Calculated properties

Task: estimate the LDA result for Mg1 Se3 Zn2 (P3m1).
Answer: volume 23 Å³/atom